Within r²SCAN, the lanthanum tin oxide La4Sn2O (space group I4/mmm) is found to have a number of electrons in occupied 5d states per La atom of 1.9, a DOS-weighted average of E − EF over occupied La 5d states of -1.95 eV, a number of electrons in occupied 4f states per La atom of 0.2, a DOS-weighted average of E − EF over occupied La 4f states of -2.02 eV, a number of electrons in occupied 5s states per Sn atom of 1.4 and a DOS-weighted average of E − EF over occupied Sn 5s states of -6.93 eV.
Within r²SCAN, Sc2Mg2Ag2CdTl (space group P-4m2) is found to have a number of electrons in occupied 6s states per Tl atom of 1.6, a DOS-weighted average of E − EF over occupied Tl 6s states of -7.29 eV, a number of electrons in occupied 6p states per Tl atom of 3.2 and a DOS-weighted average of E − EF over occupied Tl 6p states of -2.47 eV.
Within r²SCAN, SrAu2InGa (space group P4/nmm) is found to have a number of electrons in occupied 5d states per Au atom of 9.6, a DOS-weighted average of E − EF over occupied Au 5d states of -4.93 eV, a number of electrons in occupied 5s states per In atom of 1.5, a DOS-weighted average of E − EF over occupied In 5s states of -5.61 eV, a number of electrons in occupied 5p states per In atom of 2.5 and a DOS-weighted average of E − EF over occupied In 5p states of -2.73 eV.
Zr2WO4(PO4)2 (space group Pbcn) was studied in r²SCAN, where its number of electrons in occupied 4d states per Zr atom equals 1.7, its DOS-weighted average of E − E_VBM over occupied Zr 4d states equals -3.63 eV, its number of electrons in occupied 5d states per W atom equals 3.1, its DOS-weighted average of E − E_VBM over occupied W 5d states equals -4.06 eV, its number of electrons in occupied 3p states per P atom equals 1.0 and its DOS-weighted average of E − E_VBM over occupied P 3p states equals -4.86 eV.
Within r²SCAN, Ba2CdSi2O7 (space group P-421m) is found to have a number of electrons in occupied 2p states per O atom of 5.3 and a DOS-weighted average of E − E_VBM over occupied O 2p states of -2.06 eV.
KCd2IO6 (space group R3) was studied in r²SCAN, where its number of electrons in occupied 2p states per O atom equals 5.1 and its DOS-weighted average of E − E_VBM over occupied O 2p states equals -2.18 eV.
Ba5Ge2As (space group I4/mcm) was studied in r²SCAN, where its number of electrons in occupied 5p states per Ba atom equals 6.0, its DOS-weighted average of E − EF over occupied Ba 5p states equals -14.45 eV, its number of electrons in occupied 4s states per Ge atom equals 1.7, its DOS-weighted average of E − EF over occupied Ge 4s states equals -7.77 eV, its number of electrons in occupied 4p states per Ge atom equals 4.0 and its DOS-weighted average of E − EF over occupied Ge 4p states equals -1.59 eV.
Within r2SCAN+rVV10, the lithium silver rhenium chloride Li2AgReCl8 (space group P2/m) is found to have a number of electrons in occupied 4d states per Ag atom of 9.6, a DOS-weighted average of E − E_VBM over occupied Ag 4d states of -3.15 eV, a number of electrons in occupied 5d states per Re atom of 4.9, a DOS-weighted average of E − E_VBM over occupied Re 5d states of -3.40 eV, a number of electrons in occupied 3p states per Cl atom of 5.5 and a DOS-weighted average of E − E_VBM over occupied Cl 3p states of -2.92 eV.
Within r²SCAN, Sc5Pd2Bi (space group I4/mcm) is found to have a number of electrons in occupied 3d states per Sc atom of 1.8, a DOS-weighted average of E − EF over occupied Sc 3d states of -1.69 eV, a number of electrons in occupied 4d states per Pd atom of 9.3, a DOS-weighted average of E − EF over occupied Pd 4d states of -3.81 eV, a number of electrons in occupied 6s states per Bi atom of 1.7 and a DOS-weighted average of E − EF over occupied Bi 6s states of -11.71 eV.
Within r2SCAN+rVV10, SnO2Se2Cl8 (space group C2/c) is found to have a number of electrons in occupied 4p states per Se atom of 2.3, a DOS-weighted average of E − E_VBM over occupied Se 4p states of -4.82 eV, a number of electrons in occupied 3p states per Cl atom of 5.3 and a DOS-weighted average of E − E_VBM over occupied Cl 3p states of -1.41 eV.
Within r²SCAN, LaAuZn2 (space group Amm2) is found to have a number of electrons in occupied 3d states per Zn atom of 9.9 and a DOS-weighted average of E − EF over occupied Zn 3d states of -7.48 eV.
Within r²SCAN, the strontium cobalt ruthenium silicide SrCoRuSi2 (space group I-4m2) is found to have a number of electrons in occupied 3d states per Co atom of 8.1, a DOS-weighted average of E − EF over occupied Co 3d states of -1.60 eV, a number of electrons in occupied 4d states per Ru atom of 7.7, a DOS-weighted average of E − EF over occupied Ru 4d states of -2.71 eV, a number of electrons in occupied 3p states per Si atom of 3.0 and a DOS-weighted average of E − EF over occupied Si 3p states of -3.15 eV.
the Ba-Ag-Sn compound Ba2Ag3Sn5 (space group P-4m2) was studied in r²SCAN, where its number of electrons in occupied 5p states per Sn atom equals 2.9 and its DOS-weighted average of E − EF over occupied Sn 5p states equals -2.89 eV.
the barium yttrium gallium oxide Ba2YGaO5 (space group P21/c) was studied in r²SCAN, where its number of electrons in occupied 4p states per Ga atom equals 0.9, its DOS-weighted average of E − E_VBM over occupied Ga 4p states equals -2.58 eV, its number of electrons in occupied 2p states per O atom equals 5.1 and its DOS-weighted average of E − E_VBM over occupied O 2p states equals -1.25 eV.
Within r²SCAN, the yttrium gold germanide Y3Au2Ge4 (space group C2/m) is found to have a number of electrons in occupied 4p states per Ge atom of 3.1 and a DOS-weighted average of E − EF over occupied Ge 4p states of -3.47 eV.
Within r²SCAN, the barium gadolinium ruthenium oxide Ba2GdRuO6 (space group Fm-3m) is found to have a number of electrons in occupied 5p states per Ba atom of 5.9, a DOS-weighted average of E − E_VBM over occupied Ba 5p states of -11.51 eV, a number of electrons in occupied 5d states per Gd atom of 1.4, a DOS-weighted average of E − E_VBM over occupied Gd 5d states of -3.21 eV, a number of electrons in occupied 4f states per Gd atom of 7.1 and a DOS-weighted average of E − E_VBM over occupied Gd 4f states of -2.55 eV.
Within r²SCAN, the Li-Mg-Ag compound Li5Mg2Ag5 (space group C2/m) is found to have a number of electrons in occupied 4d states per Ag atom of 9.9 and a DOS-weighted average of E − EF over occupied Ag 4d states of -5.00 eV.
RbGeAt3 (space group P21/m) was studied in r2SCAN+rVV10, where its number of electrons in occupied 6p states per At atom equals 5.3 and its DOS-weighted average of E − E_VBM over occupied At 6p states equals -1.71 eV.
LaIrPO (space group P4/nmm) was studied in r²SCAN, where its number of electrons in occupied 3p states per P atom equals 3.4, its DOS-weighted average of E − EF over occupied P 3p states equals -5.28 eV, its number of electrons in occupied 2p states per O atom equals 4.6 and its DOS-weighted average of E − EF over occupied O 2p states equals -4.33 eV.
KLiBaF4 (space group Cmcm) was studied in r²SCAN, where its number of electrons in occupied 3p states per K atom equals 6.0, its DOS-weighted average of E − E_VBM over occupied K 3p states equals -9.72 eV, its number of electrons in occupied 5p states per Ba atom equals 5.9, its DOS-weighted average of E − E_VBM over occupied Ba 5p states equals -8.59 eV, its number of electrons in occupied 2p states per F atom equals 5.8 and its DOS-weighted average of E − E_VBM over occupied F 2p states equals -0.95 eV.
the Y-Ru-Bi compound Y6Ru2Bi (space group Immm) was studied in r²SCAN, where its number of electrons in occupied 6p states per Bi atom equals 3.7 and its DOS-weighted average of E − EF over occupied Bi 6p states equals -3.16 eV.
the potassium strontium uranium oxide KSr2UO5 (space group Immm) was studied in r2SCAN+U, where its number of electrons in occupied 2p states per O atom equals 4.9 and its DOS-weighted average of E − E_VBM over occupied O 2p states equals -2.79 eV.
Within r²SCAN, the Mg-Ni-Rh compound Mg6NiRh2 (space group P42/mnm) is found to have a number of electrons in occupied 3d states per Ni atom of 9.2, a DOS-weighted average of E − EF over occupied Ni 3d states of -1.61 eV, a number of electrons in occupied 4d states per Rh atom of 9.0 and a DOS-weighted average of E − EF over occupied Rh 4d states of -2.14 eV.
Na2Si3O7 (space group C2/c) was studied in r²SCAN, where its number of electrons in occupied 3p states per Si atom equals 0.9, its DOS-weighted average of E − E_VBM over occupied Si 3p states equals -5.04 eV, its number of electrons in occupied 2p states per O atom equals 5.2 and its DOS-weighted average of E − E_VBM over occupied O 2p states equals -2.83 eV.